Simulation summary

crystal & space group & system & functional & remark & result \\
\hline
tetragonal dititanium nitride (Ti$_2$N) & P4$_2$/mnm, no. 136 & vacancy-mediated tantalum diffusion, substitutional on the Ti site, paired with V_Ti & RPBE on r2SCAN geometries & not checked against measurements; activation energies built on it missed their lab check & migration barrier in all three dimensions 3.01 eV; highest saddle-point energy for solute jumps, relative to the most stable solute–vacancy pair 3.01 eV \\
anatase-type TiO$_2$ & - & (100) film at +3% biaxial strain, space group Imma, the ideal anatase cell's axes, single domain at 0 K and fixed strain & r2SCAN+rVV10 with PBEsol's Born charges and ε∞ & this method missed its lab check & effective dielectric constant perpendicular to the film plane over a ±1 MV/cm field range 45.7; out-of-plane ΔP at 1 MV/cm 3.96 μC cm⁻²; stored energy density at an out-of-plane field of 1 MV/cm 1.98 J/cm³ \\
RuH$_2$(PF$_3$)$_2$* → RuH$_2$(PF$_3$)* + PF$_3$* on Al-terminated RuAl(100) with 7.4 preadsorbed Al atoms/nm² & - & slab cell with a surface area of 1.07 nm² & r2SCAN+rVV10//rev-vdW-DF2 & the same calculation in rev-vdW-DF2 missed its lab check on clean surfaces' barriers & E$_a$ from the adsorbed reactant 1.05 eV; reverse reaction barrier with respect to separately adsorbed products 0.80 eV; ΔE$_{TS}$ relative to the clean surface (gas-phase reference for both) -0.79 eV \\
electron-impact cracking of TiF$_4$ gas to TiF$_3$⁺ + F + 2e⁻ & - & - & CCSD(T)//ωB97X-D3(BJ) & not checked against measurements & thermodynamic energy threshold E$_{thr}$ at 0 K 15.17 eV \\
amorphous SiO2 with 4.1 OH per nm² & - & surface O atom (bonded to Si, and to C of the adsorbate; 2.2 Å below the adsorbate-free surface's top heavy atom) beside reacted benzaldehyde (inserted into a surface Si-O bond), coverage 0.69 per nm² & r2SCAN on r2SCAN+rVV10 geometries & one small patch, and a learned potential made the glass; the surface is metastable, as it has a lower form; other products may be lower & Bader atomic charge q(O) in the electronic ground state -1.39 e; atoms-in-molecules (AIM) charge on O with the core vacancy present and its charge counted -0.79 e \\
gas-phase protolytic ligand exchange between TiF$_4$ and CH$_3$CH(CH$_3$)OH forming Ti(CH$_3$CH(CH$_3$)O)F$_3$ and HF & - & - & CCSD(T)//ωB97X-D3(BJ) & the same calculation in ωB97M-V missed its lab check on transition metals' reaction enthalpies & enthalpy of reaction at 298 K 4.9 kJ/mol \\
orthorhombic titanium monosilicide (TiSi) & Pnma, no. 62 & phosphorus-for-silicon substitution & RPBE & not checked against measurements & formation energy relative to the most stable P site in the extreme Ti-rich limit, where a native defect has zero formation energy 0.00 eV; formation energy relative to the most stable P site in the extreme Si-rich limit, where a native defect has zero formation energy 0.02 eV; defect formation energy relative to the lowest-energy P site, with chemical potentials halfway between their extremes 0.00 eV \\
polar orthorhombic Hf$_{0.5}$Zr$_{0.5}$O$_2$ with Ti substituting for 6.25% of the cations & - & epitaxially strained to the (111) plane of the polar phase at -1% biaxial strain, in its own lowest-energy orientation, single Hf$_{15}$Zr$_{15}$Ti$_2$O$_{64}$ SQS & HSE06 on r2SCAN+rVV10 geometries & not checked against measurements & relative energy with respect to the ferroelectric Pca2_1 film 0.0 meV per formula unit \\